{"formula": "monoclinic AlCsS2", "sg": "C2/c", "case": "+0.8% uniaxial deformation along [010]", "xc": "HSE06", "calculated band-gap energy [eV]": 4.41}
{"formula": "3R-copper aluminum oxide", "xc": "HISS", "calculated band-gap energy [eV]": 4.42}
{"formula": "orthorhombic RuMgO4", "sg": "Pnc2", "case": "(001) biaxial strain, ε∥ = +1.6%, ε⊥ = 0", "xc": "PBEsol", "calculated band-gap energy [eV]": 0.00}
{"formula": "rhombohedral ordered Mg0.2Cd0.4Hg0.4Te", "sg": "R3m", "case": "+2% equibiaxial strain in (0001)", "xc": "B3LYP", "remark": "doubtful: the k-mesh, or the interpolation on it, may be too coarse", "calculated band-gap energy [eV]": 0.81}
{"formula": "rhombohedral Y3B2", "sg": "R-3m", "xc": "rVV10", "calculated band-gap energy [eV]": 0.00}
{"formula": "monoclinic mercury selenide (HgSe)", "sg": "C2/m", "observed": "HgSe (F-43m): band gap 0.0 eV (zero-gap material)", "xc": "r2SCAN+rVV10", "remark": "doubtful: so small a gap may close between the k-points", "calculated band-gap energy [eV]": 0.06}
{"formula": "NiSe", "sg": "P42/mmc", "xc": "HISS", "remark": "doubtful", "calculated band-gap energy [eV]": 0.83}
{"formula": "hexagonal Co5W", "sg": "P-62m", "xc": "PBEsol+DMFT", "calculated band-gap energy [eV]": 0.00}
{"formula": "tetragonal CuZr2Hf", "sg": "P4/mmm", "case": "-0.8% equibiaxial strain in (001)", "xc": "LDA", "calculated band-gap energy [eV]": 0.00}
{"formula": "Ti5W", "sg": "P-1", "xc": "HSE06", "calculated band-gap energy [eV]": 0.00}
{"formula": "rhombohedral SnSrS3", "sg": "R-3c", "xc": "HSE06", "calculated band-gap energy [eV]": 1.04}
{"formula": "orthorhombic ordered YSc0.5In0.5N2", "sg": "Cmmm", "case": "ε = -3% along [010], all other strain components zero", "xc": "HSE06", "calculated band-gap energy [eV]": 1.80}
{"formula": "orthorhombic Cu5Au3", "sg": "Cmmm", "xc": "SCAN", "calculated band-gap energy [eV]": 0.00}
{"formula": "orthorhombic aluminum niobate (AlNbO4)", "sg": "Cmmm", "case": "-1% equibiaxial strain in (100)", "xc": "HSE06", "calculated band-gap energy [eV]": 2.99}
{"formula": "tetragonal ordered Hg0.6Zn0.4Te", "sg": "I-4m2", "xc": "HSE06", "calculated band-gap energy [eV]": 0.66}
{"formula": "Cd3Zn2Se2Te3", "sg": "Imm2", "case": "-2% biaxial strain in the (010) plane", "xc": "PBEsol", "calculated band-gap energy [eV]": 0.49}